DFT results

Within r2SCAN meta-GGA, LiMnGe2O6 [No. 15] is found to have a D_calc of 4.48 g/cc, an E_hull (compound itself excluded from the hull) of 25 meV atom⁻¹ and a cohesive energy of 4.92 eV/atom.

BaCo2Se3 [No. 63] was studied in r2SCAN+rVV10, where its D_calc equals 5.60 g/cc, its E_hull (compound itself excluded from the hull) equals 56 meV atom⁻¹ and its cohesive energy equals 4.33 eV/atom.

GdAuS2 [No. 12] was studied in r2SCAN meta-GGA, where its D_calc equals 6.37 g/cc, its E_hull (compound itself excluded from the hull) equals 60 meV atom⁻¹ and its cohesive energy equals 4.79 eV/atom.

Ta3Mo2C4 [No. 166] was studied in r2SCAN meta-GGA, where its D_calc equals 12.49 g/cc, its E_hull (compound itself excluded from the hull) equals 17 meV atom⁻¹, its cohesive energy equals 7.77 eV/atom and its electronic density of states at the Fermi level N(EF) equals 0.37 per eV per atom.

Within r2SCAN meta-GGA, Cu4SnP10 [No. 160] is found to have a D_calc of 4.18 g/cc, an E_hull (compound itself excluded from the hull) of -24 meV atom⁻¹ and a cohesive energy of 3.69 eV/atom.

Within r2SCAN meta-GGA, RbLiCd3S4 [No. 8] is found to have a D_calc of 4.12 g/cc, an E_hull (compound itself excluded from the hull) of 23 meV atom⁻¹ and a cohesive energy of 2.95 eV/atom.

Sr2FeTaO6 [No. 87] was studied in DFT (PBE), where its D_calc equals 6.57 g/cc, its E_hull (compound itself excluded from the hull) equals 7 meV atom⁻¹ and its cohesive energy equals 6.10 eV/atom.

Within r2SCAN meta-GGA, Li5OsO6 [No. 12] is found to have a D_calc of 5.21 g/cc, an E_hull (compound itself excluded from the hull) of -127 meV atom⁻¹ and a cohesive energy of 4.61 eV/atom.